First-principles data

## SnNi₂BaSb in P4/nmm, No. 129, neutral antimony-site vacancy (V_Sb), 30-site supercell
r²SCAN+SOC results
electronic density of states near the Fermi level (within about 0.4 eV): 0.590 states/eV per atom